Computed values

With HSE06, we obtain for Hf2Ir2BiSb [Pm] a calculated direct band gap of 0.80 eV, a calculated band gap including spin-orbit coupling of 0.67 eV and a calculated minimum direct band gap with spin-orbit coupling of 0.67 eV.

With r²SCAN, we obtain for orthorhombic Cu2SiTe2Se [Cmc2_1, No. 36] an average partial charge on copper by Bader partitioning of 0.27 e, an average partial charge on silicon by Bader partitioning of 1.13 e, an average partial charge on tellurium by Bader partitioning of -0.40 e and an average partial charge on selenium by Bader partitioning of -0.87 e.

With r²SCAN, we obtain for tetragonal Sc2TiGa9 [P4/mmm, No. 123] an ε_2^inter(0.5 eV) of 79, an ε_2^inter(0.75 eV) of 35, an ε_2^inter(1 eV) of 25, an ε_2^inter(1.25 eV) of 24, an ε_2^inter(1.5 eV) of 27 and an ε_2^inter(2 eV) of 36.

With r²SCAN, we obtain for Y5IrSe4 [I4/mmm] a ρλ product along the least favorable axis of 104 ×10⁻¹⁶ Ω m².